Calculated properties

When CaO [Fm-3m] (stretched along [110], otherwise unconstrained) is calculated with HSE06 on r2SCAN geometries (remark: past the first instability in r2SCAN; on a coarse k-mesh that may miss the band edges), the energy gap Eg at the strain of maximum r2SCAN stress is 3.54 eV.

When HfO2 [Pca21] (polar orthorhombic structure with a > c > b, pulled along [100], all other stress components relaxed to zero) is calculated with HSE06 on r2SCAN geometries (remark: on a coarse k-mesh that may miss the band edges), the energy gap Eg at the strain of maximum r2SCAN stress is 6.23 eV.

We ran HSE06 on r2SCAN geometries on a periodically ordered alloy containing 1 C_Al per 8 Al lattice sites in AlN [P63mc] (Al7CN8 on the wurtzite lattice, uncharged Cm cell, pure shear on (10-10) toward [-12-10], all other stresses held at zero) (remark: the cell distorts with no load, and only one orientation of that was followed; on a coarse k-mesh that may miss the band edges) and found that its band gap at the r2SCAN peak stress (highest occupied to lowest unoccupied level, zero if the solute adds carriers) is 2.21 eV.

When BeTe [F-43m] (stretched along [100], otherwise unconstrained) is calculated with HSE06 on r2SCAN geometries (remark: past the first instability in r2SCAN; on a coarse k-mesh that may miss the band edges), the energy gap Eg at the strain of maximum r2SCAN stress is 0.00 eV.

When a periodically ordered alloy containing 1 O_Ge per 16 Ge lattice sites in Ge [Fd-3m] (neutral Imm2 Ge15O cell, (111)[11-2] shear, other stress components relaxed) is calculated with HSE06 on r2SCAN geometries (remark: the cell distorts with no load, and only one orientation of that was followed; on a coarse k-mesh that may miss the band edges), the band gap at the r2SCAN peak stress (highest occupied to lowest unoccupied level, zero if the solute adds carriers) is 0.00 eV.

We ran r2SCAN on (10-10) cleavage through a layer of substitutional In on Ga sites in GaN [P63mc] (wurtzite, 1.51 In atoms/nm² (1 per 4 primitive surface cells), charge-neutral supercell, cleaved across an interlayer spacing of 1.84 Å, both faces terminated by Ga and N) (remark: on a k-mesh that may miss the band edges) and found that its calculated band gap at large rigid separation is 0.69 eV.

When ZnO [P63mc] (wurtzite, uniaxial strain perpendicular to the (11-20) plane, in-plane lattice parameters fixed) is calculated with r2SCAN (remark: on a k-mesh that may miss the band edges; past the first instability in r2SCAN), the calculated E_gap (tensile strain = 21%) is 0.81 eV, the calculated E_gap (tensile strain = 24%) is 0.80 eV and the calculated E_gap (tensile strain = 27%) is 0.81 eV.

We ran HSE06 on r2SCAN geometries on a periodically ordered alloy containing 1 Be_In per 8 In lattice sites in InP [F-43m] (neutral In7BeP8 supercell, space group F-43m, uniaxial tension along [111], all other stress components relaxed) (remark: on a coarse k-mesh that may miss the band edges) and found that its band gap at the r2SCAN peak stress (highest occupied to lowest unoccupied level, zero if the solute adds carriers) is 0.00 eV.

We ran r2SCAN on cleavage along the (100) plane of InAs [F-43m] (complementary In- and As-terminated surfaces, initial interplanar distance 1.53 Å at the cleavage plane) (remark: on a k-mesh that may miss the band edges) and found that its calculated Eg with the two halves rigidly pulled apart by 0.15 Å is 0.00 eV, its calculated Eg with the two halves rigidly pulled apart by 0.3 Å is 0.07 eV, its calculated Eg with the two halves rigidly pulled apart by 0.45 Å is 0.00 eV, its calculated Eg with the two halves rigidly pulled apart by 0.6 Å is 0.00 eV, its calculated Eg with the two halves rigidly pulled apart by 0.8 Å is 0.00 eV and its calculated Eg with the two halves rigidly pulled apart by 1.05 Å is 0.00 eV.

We ran r2SCAN on GaSb [F-43m] (stretched along [100], otherwise unconstrained) (remark: on a coarse k-mesh that may miss the band edges) and found that its energy gap Eg at the strain of maximum r2SCAN stress is 0.00 eV.

When TiO2 [P42/mnm] (rutile structure, uniaxial tensile stress along [100]) is calculated with r2SCAN (remark: on a k-mesh that may miss the band edges; past the first instability in r2SCAN), the calculated E_gap (tensile strain = 17.5%) is 2.04 eV, the calculated E_gap (tensile strain = 20%) is 1.99 eV, the calculated E_gap (tensile strain = 22.5%) is 1.96 eV, the calculated E_gap (tensile strain = 25%) is 1.96 eV, the calculated E_gap (tensile strain = 27.5%) is 1.96 eV and the calculated E_gap (tensile strain = 30%) is 1.97 eV.

We ran HSE06 on r2SCAN geometries on GeTe [R3m] (polar rhombohedral structure, in shear on (11-20) along [-1101], other stresses relaxed) (remark: the structure may change to another form before the highest stress; on a coarse k-mesh that may miss the band edges) and found that its energy gap Eg at the strain of maximum r2SCAN stress is 0.54 eV.